Computed values

DFT (LDA) predicts that B₂SiTa₃ in P3̄m1 has a DOS near E_F (about ±0.2 eV) of 0.363 states/eV per atom.
r2SCAN+D3(BJ) predicts that Al2Ge4O11 in P-1 (+1% uniaxial strain along [010], other dimensions held) has a calculated electronic band gap of 2.90 eV.